DFT results

DFT (LDA) run on AbA AbA-stacked WSSe bilayer with the lower layer ordered S-W-Se and the upper layer Se-W-S, from the bottom, under a normal load of 4 GPa, stacking sequence read from the bottom, uppercase = anion (remark: not checked against measurements) finished: GSFE (enthalpy) w.r.t. AbA BcB stacking = 197.10 meV per unit cell, interlayer distance between facing atomic planes = 3.407 Å